Calculated properties

rev-vdW-DF2 predicts that the reaction Ru(cymene)* + O* → Ru* + cyclo[C(CH(CH3)2)CHCHC(CH3)(O)CHCH]* on Ru(10-11) (cymene: p-cymene) (remark: this method puts whole depositions too far uphill) has a reaction energy with each species adsorbed separately of 0.87 eV.